Calculated properties

Crystal	Symmetry	System	Method	Remark	Result
gallium nitride	P6_3mc	arsenic on the nitrogen site at the (10-10) inversion domain boundary (IDB*), defect charge of 0	r2SCAN	not checked against measurements	segregation energy at the site closest to the fault plane (negative = bound) 0.182 eV; E_seg at the most stable site near the fault, negative for binding -0.024 eV
rearranged fluorinated m-ZrO2(-111) with surface F, after 3.0 O/nm² are each replaced by 2 F	-	reaction O(surface) + F2(g) → 2 F(surface) + 1/2 O2(g), 1.33 nm² slab cell	RPBE//r²SCAN+rVV10	not checked against measurements; a rebuilt layer, which a real surface needn't reach	mean differential reaction energy over the range from zero to this coverage -3.99 eV
system of two uncharged H atoms in free space	-	collision treated classically, repulsive wall only, lowest state found, as a function of relative translational energy	scalar-relativistic LDA	not checked against measurements	transport cross-section σtr at E = 100 eV 0.0543 Å²
the gas-phase dissociative electron attachment e⁻ + InHEt → InH + C2H5⁻	-	-	r²SCAN-D4//ωB97X-D3(BJ)	not checked against measurements	0 K thermochemical threshold energy 1.32 eV
aqueous [Fe(C3H3O4)(H2O)5]²⁺	-	octahedral, sextet, ligand bound by 1 carboxyl O, protonated at carboxyl O; ligand, in any protonation state: malonate	ωB97M-V/SMD//B3LYP-D4 with no outer waters	-	Fe–O(carboxy) WBI 0.45; minimum iron–water Wiberg bond index 0.22; largest Fe–O(water) Wiberg bond index 0.26
bare tungsten(110)	-	reaction C5H13O2Si* → C3H7* + C2H6O2Si* at a full inhibitor layer of trimethoxy(propyl)silane (bound by Si(nPr)(OMe)3 → SiC5H13O2* + CH2O* + ½ H2; 2.0 per nm²), in-plane cell area 1.48 nm²	transition-state theory on rev-vdW-DF2//r²SCAN+rVV10	r2SCAN+rVV10 missed its lab check on layers' densities and losses; an unconfirmed saddle; the products may lie far above their lowest places; with estimated vibrations	log kb (base 10, backward reaction, s⁻¹) at 250 °C 10.9
alpha-quartz silica	-	C–Cu defect pair (C_Si–Cu_i), charge 0, spin 1/2, about C2 symmetry, nucleus: Si with 4 O at 1.59 to 1.67 Å, 3.76 Å from the atom with the most spin, mean of 2 alike	DD-PBE0 on HSE06 geometries	-	Voronoi spin population of the atom 0.001 electrons
B4 zinc oxide	-	Ni replacing Zn (Ni_Zn), defect density 1e20 cm-3, +1 charge state, 3 unpaired spins, electron-phonon scattering not included	r²SCAN + T-matrix and Boltzmann transport	this method missed its lab check on dopants that give free carriers; the defect's scattering is probably a little low; leaves out scattering by the defect's spin or reorientation	average rate of phonon scattering by defects at 1.5 THz from bond-stiffness changes alone 0.40 ns⁻¹; average rate of phonon scattering by defects at 2 THz from bond-stiffness changes alone 1.1 ns⁻¹; average rate of phonon scattering by defects at 3 THz from bond-stiffness changes alone 10 ns⁻¹; average rate of phonon scattering by defects at 4 THz from bond-stiffness changes alone 13 ns⁻¹
BuSH adsorbed on 4H-SiC(0001), with one OH on each top Si atom	-	non-dissociative adsorption, θ = 1.02 nm⁻²	ωB97M-V//r²SCAN+rVV10	not checked against measurements; an idealized termination	ΔE_ads (negative means binding) -0.57 eV
amorphous In-Ga-Zn oxide (In:Ga:Zn = 1:3:2)	-	O atom (bonded to 2 Ga and 1 Zn; 2.91 Å from the defect) at interstitial H (charge -1; as H on metal; nearest metals Ga at 1.6 Å, Zn at 2.0 Å, Ga at 2.6 Å, Ga at 2.9 Å and Ga at 3.0 Å)	HSE06 on r²SCAN geometries	such values missed their lab check; a learned potential made the glass; usually not the lowest form at this charge	¹⁷O quadrupolar coupling constant C_Q 6.16 MHz
Cl on O's site in amorphous InGaZnO4	-	at an O site originally bonded to Ga at 1.83 Å, In at 2.11 Å, In at 2.18 Å, In at 2.27 Å	r2SCAN	a learned potential made the glass; not checked against measurements; one site in one model; a lower form of another sort isn't counted	energy change on filling the oxygen vacancy from ½Cl2 (charge 0 before and +1 after, Fermi level at the conduction band edge, negative if favourable) -1.26 eV; energy change on filling the oxygen vacancy from ½Cl2 (charge +2 before and +1 after, Fermi level at the conduction band edge, negative if favourable) -1.37 eV
pair of neutral Si and Te atoms in vacuum	-	lowest-energy state found, classical scattering from the repulsive branch, Si incident on Te at rest, as a function of laboratory energy	scalar-relativistic r²SCAN	not checked against measurements	nuclear contribution to the stopping cross section at 122 eV 150 eV Å²; nuclear contribution to the stopping cross section at 366 eV 265 eV Å²; nuclear contribution to the stopping cross section at 1220 eV 455 eV Å²; nuclear contribution to the stopping cross section at 3660 eV 647 eV Å²
pristine p(2×2)-reconstructed Si(100) with buckled dimers	-	C atom (in C3H9OSi; bonded to 3 H and Si; one of 3 alike) of reacted SiMe3(OMe) (split into C3H9OSi (on Si) and CH3 (on Si)), adsorbed at an areal density of 0.85/nm²	PBEsol ΔSCF on r²SCAN+rVV10 geometries	its lab check passed, but had no case like this; other products may be lower	binding energy Eb of the carbon 1s level with respect to the vacuum level of the surface without adsorbates (calibrated to one measured line) 289.12 eV
zinc-blende Si0.5Ge0.5	-	B–H defect pair (B_Ge–H_i), ordered alloy, lowest-energy configuration for each charge state	HSE06	the pair may not be bound; not checked against measurements	variation in defect formation energy with Fermi level at the top of the valence band, charge state -2, isotropic volume change of -1.5% -164 meV; variation in defect formation energy with Fermi level at the top of the valence band, charge state -2, isotropic volume change of +1.5% 152 meV; ΔEf at -2% biaxial strain in the (001) plane, lowest-energy defect orientation, q = -2, EF = E_VBM -500 meV; strain-induced shift in formation energy for the lowest-energy defect orientation, uniaxial stress along [110], -1% strain, q = -2, EF = E_VBM -216 meV; strain-induced shift in formation energy for the lowest-energy defect orientation, uniaxial stress along [110], +1% strain, q = -2, EF = E_VBM -32 meV
gas-phase dissociation Ti(O)H2⁺ (rearranged) → TiH2⁺ (rearranged) + O	-	-	ωB97M-V//ωB97X-D3(BJ)	not checked against measurements; unsure, as CCSD(T) disagrees	ΔE_diss(0 K) 6.62 eV
dissociation of adsorbed SiBrI into adsorbed SiI and Br on Si/Ti-terminated C54 TiSi2(131) (a < b < c setting)	-	-	harmonic transition-state theory on optB88-vdW//rev-vdW-DF2	the same calculation in rev-vdW-DF2 missed its lab check on barriers; the surface itself rearranges; a lower minimum than the products' lies just after the saddle; the barrier may be far too high, as the path may not begin at the reactant's lowest pose; the saddle is mainly another motion than the bond's breaking	log10 of the reverse reaction rate per site in s⁻¹ at unit coverages and 300 °C 5.6
the gas-phase dissociative ionization e⁻ + BHMe2 → BMe2 + H⁺ + 2 e⁻	-	-	CCSD(T)//ωB97X-D3(BJ)	not checked against measurements	0 K thermochemical threshold energy 18.02 eV
reaction Ta((CH3)3CN)(N(CH3)2)(NH3)* → Ta((CH3)3CN)(N(CH3)2)* + NH3* on N-terminated ε-TaN(10-11)	-	-	optB88-vdW//rev-vdW-DF2	the same calculation in rev-vdW-DF2 missed its lab check	ETS − EIS, with the adsorbed reactant as initial state 0.77 eV
bare molybdenum(110)	-	MoCl5 adsorbed on a full inhibitor layer of 1,2,4-triazole (bound by triazole → C2H3N3*; 2.6 per nm²), less one molecule per cell,, in-plane cell area 1.54 nm²	rev-vdW-DF2//r²SCAN+rVV10	not checked against measurements	molecular adsorption energy (negative if bound) -6.56 eV
gaseous trimethyl(methylcyclopentadienyl)platinum (Pt(MeCp)Me3)	-	C atom (bonded to 3 C and Pt), isolated molecule	PBEsol ΔSCF on r²SCAN+rVV10 geometries	its lab check passed, but lacked some of these elements	carbon 1s ionisation energy referred to the vacuum level and calibrated against one measured line 290.68 eV; C 1s binding energy shift relative to C bonded to 4 H in gas-phase CH4 -0.16 eV
S atom elimination from MoO2S upon gas-phase electron capture to leave the MoO2⁻ anion	-	-	B2GP-PLYP-D3(BJ)//ωB97X-D3(BJ)	not checked against measurements	0 K thermochemical threshold energy 2.60 eV
gaseous SnH3(NHMe)	-	-	PBE0-D3(BJ)	-	permanent dipole moment 0.75 D; HOMO level -6.52 eV; calculated E_LUMO − E_HOMO 6.16 eV; zero-point vibrational energy 193.4 kJ mol⁻¹; molar entropy under standard conditions of pressure, 298 K 329 J/(mol K); harmonic wavenumber of the strongest infrared band 1953 cm-1
Si-Si scission by H2O(l) (Si model cluster: Si(SiH3)2(OH)-SiH3)	-	extra explicit H2O: 4, medium: pure water, path: associative, not the lowest found	LC-ωPBE-D3(BJ)/SMD//B3LYP-D4	this method missed its lab check	Gibbs free energy barrier at 25 °C (largest rise from the reactants or any preceding minimum) 117.8 kJ mol⁻¹
one H atom captured in an O vacancy in a-InGaZnO_x (In:Ga:Zn = 4:1:1)	-	Ga–H–In bridge in charge state +1, Ga–H 1.59 Å, H–In 2.40 Å, min. H···O separation 2.50 Å	r2SCAN	a learned potential made the glass; this method's wavenumbers just missed their lab check	highest-frequency H vibrational mode (harmonic) 1786 cm-1; q_Bader(H) -0.46 e